Simulation summary

DFT-r2SCAN predicts that Be2AsN3 (Cmc21) has an incompressibility of 202 GPa. DFT-r2SCAN gives a Sn dopant on a Sb site (site 5 of 7) in In4Al3Sb7 (Cm) (1 in 21) (remark: doubtful) a substitution energy E_sub of 0.9 eV. MS-PBEl predicts that Ta3Mn (P4/mmm) has a near-Fermi-level density of states (DOS, window half-width ≈ 0.4 eV) of 0.690 states/eV per atom. HSE06+D3(BJ) gives a Bi dopant on a vanadium site (site 2 of 2) in ordered MoVS1.5Se2.5 (Pm) (1 in 4) (remark: doubtful: it includes the strain energy of another functional's geometry) a substitution energy E_sub of 4.8 eV. EAM (force field) gives TiAu2Cu (110) (P4/mmm) (8.4 Å film) a surface energy σ of 1.2 J/m^2. HSE03 gives TaMnPt2 (100) (I4/mmm) (3.9 Å film) (remark: doubtful) a near-Fermi-level density of states (DOS, window half-width ≈ 0.2 eV) of 0.412 states/eV per atom. DFT-PBEsol gives CsCl-type PdCu a near-Fermi-level density of states (DOS, window half-width ≈ 0.4 eV) of 1.117 states/eV per atom. DFT-r2SCAN predicts that Ti4Co3Pd (R-3m) (remark: doubtful) has an elastic modulus C44 of 60.91 GPa, a Poisson's ratio (Voigt–Reuss–Hill average) of 0.321, a longitudinal wave velocity of the polycrystalline aggregate of 5.861 km/s, an isotropic aggregate VS of 3.011 km/s and a θD^el of 416.0 K. DFT-PBEsol gives CsRb3Cu2As2 (Pm) an incompressibility of 19 GPa. DFT-r2SCAN predicts that Zr5Se5O3 (Cm) has an atomic volume of 21 A^3/atom. mBEEF gives a neutral As-on-Ga antisite (next to 2 As and 2 P) in Ga3PAs2 (C2221) (24-atom cell, from the pure elements) (remark: doubtful: it includes the strain energy of another functional's geometry) a formation energy of 2.6 eV. DFT-HSE06 gives FePtNi2 (I-4m2) a near-Fermi-level density of states (DOS, window half-width ≈ 0.4 eV) of 0.289 states/eV per atom, a spin polarisation near the Fermi level of -36.97 % and a largest atomic spin magnetic moment of 3.520 Bohr magnetons. GW (G₀W₀@r²SCAN) predicts that Sr2NiPdSe4 (C2/m) has a calculated bandgap of 0.5 eV. PET-OMat-S (machine-learned potential) gives a Zr dopant on a Cr site in C15 TiCr2 (1 in 16) a substitution energy E_sub of 1.7 eV. DFT-PBEsol gives a neutral Zn-on-Sc antisite (8-fold site) in Sc4PtZn2Ga (R-3m) (32-atom cell, from the pure elements) a formation energy of 1.1 eV. DFT-r2SCAN gives a neutral vacancy on the Ba sublattice in BaO8Cl2 (Fddd) (44-atom cell, from the pure elements) a formation energy of 12.5 eV.